Simulation summary

crystal	space group	theory	DOS within ~0.2 eV of E$_{F}$ [states/eV per atom]
SnSc$_{6}$B$_{2}$Sb	P4/mmm	r2SCAN	0.333